crystal & space group & system & method & remark & result \\
\hline
Ce2Rh3Al & R-3m & - & PBEsol & - & atomic volume 17.5 Å³ per atom \\
KYbO2 & R-3m & on the lattice of RbYbO2 & mBJ & 4f levels left out & theoretical bandgap 6.13 eV \\